First-principles data

When Ni₉Pt₂Co [P3̄m1] (-0.5% biaxial strain in the (0001) plane) is calculated with DFT (r2SCAN), the net magnetic moment μ is 0.81 μB/atom. When Ga₆TeSe₂S₃ [P3m1] is calculated with BEEF-vdW, the V/N is 26.4 Å^3/atom. We ran MS-PBEl on BiBaF₆ [C2/m] (remark: doubtful: it includes the strain energy of another functional's geometry) and found that its E_f is -2.59 eV atom⁻¹. We ran PET-MAD-S 1.6 (machine-learned potential) on W₅Ti₄ [I4/mmm] and found that its V/N is 16.3 Å^3/atom. We ran DFT-LDA on Ti3W3Al2C4 [P3m1] (+0.8% uniaxial strain along [0001]) and found that its near-Fermi-level density of states (DOS, window half-width ≈ 0.4 eV) is 0.375 states/eV per atom, its elastic strain energy is 0.748 meV atom⁻¹ and its uniaxial normal stress (compression negative) is 2.569 GPa. When Cu₅Ti [F4̄3m] is calculated with DFT (PBEsol), the lowest optical-branch frequency at the BZ center (negative for an imaginary mode) is 70.61 cm^-1. When Sn₄Mo₃ReW₄ [Amm2] (+1.5% biaxial strain in the (100) plane, other dimensions held) is calculated with r2SCAN+SOC, the calculated energy gap is 0.00 eV. When rhombohedral Sb2Te3 [R-3m] (+2.4% shear strain between [11-20] and [1-100]) is calculated with optPBE-vdW (remark: doubtful: the gap is so narrow that the bands may be crossed or inverted), the calculated energy gap is 0.09 eV. Experiment gives unstrained Sb2Te3 (tetradymite, R-3m) a band gap of 0.3 eV (298 K).